First-principles data

(101) face of α-cristobalite (SiO2) bearing 4.9 single silanols (≡Si–OH) per square nanometre, reaction O-AlMe(OiPr)* + NH2 → O-Al(OiPr)(CH2)* + NH3 (hydrogen abstraction by a radical; following O-H* + AlMe2(OiPr) → O-AlMe(OiPr)* + CH4; the grafted Al is bonded to one O and one OH of the surface), 1.63 nm² surface cell by transition-state theory on HSE06-D3(BJ)//r2SCAN+rVV10 (remark: not checked against measurements; a higher saddle may lie on the way; a lower path may exist; depends by tenths of an eV on whether the radical is hydrogen-bonded; depends on whether the radical takes a hydrogen bond) → log10 of the rate constant (s⁻¹) for reaction from the adsorbed state at 300 °C 6.8, log10 of the rate constant (s⁻¹) for reaction from the adsorbed state at 400 °C 7.8